We ran DFT-r2SCAN on tetragonal Np2AsSe in P4/mmm and found that its electronic density of states N(E_F) with SO coupling is 0.85 per eV per atom.